Calculated properties

| Formula | Space group | Theory | Mass per unit volume [g/cm^3] | E_compound − E_competing phases [meV per atom] | Total density of states (TDOS) at EF [per eV per atom] |
|---|---|---|---|---|---|
| Sc2CO | I41/amd | r2SCAN | 4.10 | -76 | 0.03 |